the reaction Ti(CH3CH(CH3)O)3(NH)* → Ti(CH3CH(CH3)O)3N* + H* on N/Ti-terminated TiN(100); rev-vdW-DF2 (remark: this method puts whole depositions too far uphill); ΔE of reaction with adsorbates at infinite separation: 0.98 eV
a-SiBCN containing 8 at.% H (Si28B24N54C8H10 cell), one N2 molecule, single-cell bottleneck, center-to-nearest-atom distance 1.69 Å in the pristine glass, closest approach 1.77 Å between N and H; r2SCAN+rVV10 (remark: not checked against measurements; the glass is a bond-switching model; for the intact gas, which may also react with the glass; what the saddle joins is unconfirmed; the top is approximate, as no saddle converged); percolation barrier for permeation through the glass, measured from the free gas: 0.66 eV; diffusion activation energy ED (maximum along the most favourable pathway through the glass, measured from the most stable site): 1.01 eV; ZPE correction to the permeation barrier: 0.05 eV
a 3-atom Au cluster on bare WC(0001), ending in W, lowest heaped or upright form; r2SCAN+rVV10; r_min(Au-Au) within the cluster: 2.64 Å; closest contact with a surface W atom: 2.70 Å; sum of the Bader charges of the cluster atoms: -1.15 e; total Hirshfeld spin moment of the cluster: 0.0 μB; cluster–support adhesion energy, E_adh (gas-phase cluster fixed in the adsorbed geometry as reference, positive for binding): 7.57 eV
amorphous indium gallium oxide with an atomic In:Ga ratio of 3:1, In atom (bonded to 6 O; 3.91 Å from the defect) at interstitial H (charge +1; as a hydroxyl; nearest metals In at 2.7 Å, In at 2.8 Å, In at 2.8 Å, In at 3.0 Å and In at 3.0 Å); r2SCAN meta-GGA (remark: not checked against measurements; a learned potential made the glass; includes a lasting rearrangement of the glass; without the cell's charged background, about 0.2 eV higher per unit of positive charge; with the core hole its sign may differ); initial-state In 1s binding energy relative to the average for indium in the defect-free film: -0.06 eV; defect-induced initial-state shift in the In 1s binding energy of the same atom: 0.18 eV